1. cubic MnSTe [F-43m]: r2SCAN bulk modulus 67 GPa